DFT results

compound	system	theory	Y partial atomic charge (Hirshfeld) [e]	Hirshfeld group charge per coordinated dimethylamide [e]
gaseous Y(NMe2)3	name: tris(dimethylamido)yttrium	ωB97X-D3(BJ)	0.81	-0.27